Calculated properties

According to PBEsol, an fcc Cu bicrystal with Σ9 (114)[1-10] symmetric tilt grain boundaries (elongated normal to the grain boundary at 0 K with transverse dimensions constrained, 54-site bicrystal of least width 2.5 Å, boundaries separated by 12 Å, 450 eV plane-wave cutoff, strain based on the clean bicrystal's length, positive values tensile) (remark: a lower structure of the boundary may exist; the cell's two boundaries interact; not fully relaxed; a rearranged structure's, as it has already given way in part) has a σ<sub>nn</sub>(ε = 18%) of 11.9 GPa.